Calculated properties

hexagonal Zr5Sn3P (space group P63/mcm)
functional: HISS
DOS within ~0.4 eV of EF: 0.390 states/eV per atom

Ag5Pb2O6 (space group P-31m)
functional: r2SCAN
DOS within ~0.4 eV of EF: 0.103 states/eV per atom

monoclinic ScCu9In2 (space group C2/m), neutral vacancy on the In sublattice (VIn), 36-atom host supercell
functional: PBEsol
DOS within ~0.4 eV of EF: 0.464 states/eV per atom

Pt3TeSSe4 (space group P3), neutral Pt-on-Se antisite (site 2 of 2), 27-atom cell
functional: HSE06
DOS within ~0.4 eV of EF: 0.151 states/eV per atom

AuAg14Bi (space group Amm2)
functional: r²SCAN+rVV10
DOS within ~0.4 eV of EF: 0.286 states/eV per atom

tetragonal TiCuSn4 (space group P4/mcc), Nb-for-Ti substitution (NbTi), substitution level 1/4
functional: HSE06
DOS within ~0.4 eV of EF: 0.474 states/eV per atom

rock-salt indium arsenide (space group Fm-3m)
functional: PBEsol+D3
DOS within ~0.4 eV of EF: 0.565 states/eV per atom

cubic yttrium hexaboride (space group Pm-3m), Cl-for-B substitution (ClB), substitution level 1/24
functional: HISS+SOC
DOS within ~0.4 eV of EF: 0.104 states/eV per atom

tetragonal TiAlIr2Co8 (space group P-4m2)
functional: PBEsol
DOS within ~0.4 eV of EF: 1.251 states/eV per atom
spin polarization near the Fermi level: -55.44 %
maximum local spin moment: 1.506 μ_B
mixing energy relative to TiIrCo4 and AlIrCo4 in the F-43m structure: 1.767 meV per atom

trigonal Yb3Si5 (space group P31m), Ge-for-Si substitution (GeSi) (3-fold site), substitution level 1/15
functional: HSE06
remark: doubtful
DOS within ~0.4 eV of EF: 0.379 states/eV per atom

LuPdAl (space group P31m)
functional: r²SCAN+rVV10
DOS within ~0.4 eV of EF: 0.578 states/eV per atom

trigonal Cr3W4CN6 (space group P3m1), vanadium-for-W substitution (site 3 of 4), with 8.33% vanadium
functional: PBEsol
remark: doubtful
DOS within ~0.4 eV of EF: 0.571 states/eV per atom
spin polarization near the Fermi level: 2.08 %
maximum local spin moment: 1.474 μ_B

orthorhombic Sr2AgCu3As4 (space group C222), Au-for-Cu substitution (AuCu) (4-fold site), substitution level 1/9
functional: TASK
DOS within ~0.4 eV of EF: 0.322 states/eV per atom

G-phase MnAl12, Li-for-Mn substitution (LiMn), substitution level 1/4
functional: rev-vdW-DF2
DOS within ~0.4 eV of EF: 0.356 states/eV per atom

rhombohedral Ti2W5 (space group R-3m), Ta-for-W substitution (TaW) (next to 6 Ti and 8 W), with 20% tantalum
functional: optB88-vdW
DOS within ~0.4 eV of EF: 1.024 states/eV per atom

Sc2Pt3Al (space group R-3m), neutral Al-on-Pt antisite, 24-atom cell
functional: r2SCAN
DOS within ~0.4 eV of EF: 0.499 states/eV per atom